At the r2SCAN level, Au6In (P4/mmm) shows a cell parameter a of 4.074 angstrom and a cell parameter along the c axis of 8.165 angstrom.
At the r2SCAN level, a neutral Sn antisite on the Cu site (Sn(Cu)) in SnCuAg2Te4 (I-42m) (vs. pure elements, 32 atoms/cell) shows a defect formation enthalpy ΔH_f of 0.17 eV.
At the HSE06 level, TiNb2WCo2 (I4mm) (remark: doubtful: it includes the strain energy of another functional's geometry) shows an energy of mixing ΔE_mix (reference states: Ti3WCo2 and Nb3WCo2, both in space group P4/mmm) of 287.2 meV/atom.
According to r2SCAN, the (11-20) Al4NiCo2 surface (R3m) (4.1 Å thick film) has a net spin moment of 0.48 Bohr magnetons per atom.
According to HISS, the (110) surface of ZrNi5Al4 (P4/mmm) (4.1 Å film) (remark: doubtful: it includes the strain energy of another functional's geometry) has a surface energy per unit area of 1.72 J m⁻².
According to PBEsol, Y-site La (La(Y)) (next to 2 As and 4 Se) in Y4AsSe3 (Pm-3m) (1 of 16 replaced) has a density of states N(E) averaged over approximately E_F ± 0.4 eV of 0.444 states/eV per atom.
At the PBEsol level, a (010) slab of Zn2CuRh3 (t_film ≈ 13 Å, surface ∥ parent {110}_cubic, outermost Cu → Ni) shows a density of states N(E) averaged over approximately E_F ± 0.2 eV of 1.253 states/eV per atom, a spin polarisation near the Fermi level of -11.57 % and a largest local magnetic moment (spin contribution) of 0.588 Bohr magnetons.
According to r2SCAN, the (001) Pt2Co surface (I41/amd) (17.2 Å thick film) has a net spin moment of 0.94 Bohr magnetons per atom.